Simulation summary

According to GGA-PBEsol, Nb_4 cluster on 1L-MoS$_{2}$ (lowest-energy structure found, unreacted with the surface) (remark: the same calculation in r2SCAN+rVV10 missed its lab check; rests on an intact structure that is metastable against reacting with the surface; the program warned about an electronic state) has a mean adsorption energy per atom relative to free atoms (positive = exothermic) of 5.28 eV.